First-principles data

r²SCAN gives a neutral Si-on-Fe antisite defect (Si_Fe) in tetragonal CaFe₂SiP (I4mm) (25-atom cell, from the pure elements) a formation enthalpy of 1.20 eV.
PET-OMat-S (machine-learned potential) gives a neutral Nb vacancy (V_Nb) in trigonal Nb₂CSe₂ (P-3m1) (35-atom cell, from the pure elements) (remark: doubtful: it includes the strain energy of another functional's geometry) a formation enthalpy of 4.70 eV.
r2SCAN+D3(BJ) gives a 2D slab of monoclinic TiSn₄S₉Se (Cm) (2 layers) a cleavage energy E_cl of 0.32 J m⁻².
GGA-PBEsol gives a neutral Sb-on-As antisite defect (Sb_As) in orthorhombic ordered ScAs₀.₂₅Sb₀.₇₅ (Cmmm) (32-atom cell) a density of states within about 0.4 eV of the Fermi energy of 0.214 states/eV per atom.
PBEsol+D3(BJ) gives a neutral O vacancy (V_O) in orthorhombic Mg₂GeO₄ (Fddd) (28-atom cell, from the pure elements) (remark: doubtful: it includes the strain energy of another functional's geometry) a formation enthalpy of 3.80 eV.
r2SCANh gives monoclinic MnSb₄Se₇ (C2/m) (remark: not the ground state) a largest local magnetic moment (spin contribution) of 4.511 μB.
PET-OMAD-S (machine-learned potential) predicts that rhombohedral ordered BaSi₁.₂₅Ge₀.₇₅ (R3) has a speed of sound (shear waves, polycrystal) of 2.468 km s⁻¹ and a Debye temperature from elastic wave velocities of 276.4 K.
GGA-PBEsol gives rhombohedral MgNi₂AsO₆ (R3) a density of states within about 0.4 eV of the Fermi energy of 0.281 states/eV per atom, a spin polarization near E_F of 59.81 % and a largest local magnetic moment (spin contribution) of 1.262 μB.
r2SCAN+rVV10 predicts that a neutral Pt-on-Ti antisite defect (Pt_Ti) in trigonal TiPtSTe₃ (P3m1) (24-atom cell) has a density of states within about 0.4 eV of the Fermi energy of 0.398 states/eV per atom, a spin polarization near E_F of 15.82 % and a largest local magnetic moment (spin contribution) of 0.158 μB.
mBEEF predicts that tetragonal TaSiP (100) (P4/nmm) (8.5 Å film) has a workfunction of 4.82 eV.
vdW-DF2 predicts that a Ca atom occupying a Ba lattice site (Ca_Ba) (12-fold site) in tetragonal BaGe₃ (I4/mmm) (1 in 8) has a density of states within about 0.4 eV of the Fermi energy of 0.426 states/eV per atom.
r2SCAN+SOC gives WTiSi2C4 (P3m1) (remark: doubtful: it includes the strain energy of another functional's geometry) a formation energy of -0.06 eV atom⁻¹.